Simulation summary

Task: estimate the DFT-HSE06 result for Ba₄Nb₂O₉ (space group P-3m1, trigonal).
Answer: computed lowest direct bandgap 4.54 eV

In the lab, Bi2O3 (α, P21/c) shows a density of 9.2 g/cm³ (directly measured density).
Q: What does r2SCAN+D4 give for Bi2O3 (space group Pnma)?
A: The theoretical density is 9.16 g/cm³ and the decomposition energy ΔE_d (compound minus competing phases) is 45 meV atom⁻¹.

Task: estimate the DFT-HSE06 result for K₂Pt₃S₄ (space group R-3m, rhombohedral).
Answer: computed bandgap 2.60 eV

Q: What does DFT-HSE06 give for ordered HgTe₀.₅Se₀.₅ (space group P3₂21, trigonal)?
A: The computed lowest direct bandgap is 1.08 eV.

Q: What does DFT-r2SCAN give for CsFe₂N₂ (space group I4/mmm, tetragonal)?
A: The formation energy per atom is -0.12 eV atom⁻¹.

Experimentally, PbF2 (CaF2 type, Fm-3m) has a band gap of 5.0 eV (approximate). Experimentally, PbF2 (phase not stated) has a density of 8.24 g/cm³ (293 K, one of two values).
Q: What does DFT-HSE06 give for PbF2 (space group P-3m1)?
A: The computed lowest direct bandgap is 5.14 eV, the theoretical density is 7.33 g/cm³ and the decomposition energy ΔE_d (compound minus competing phases) is 114 meV atom⁻¹.

Task: estimate the derived from G₀W₀@HSE06 result for K₂PdBrF₃ (space group Amm2, orthorhombic).
Answer: band gap increase from HSE06 to G0W0 2.26 eV

Task: estimate the DFT-r2SCAN result for CuAlS₂ (copper aluminum disulfide) (space group P6₃mc, hexagonal).
Answer: magnetic moment 0.00 μB per atom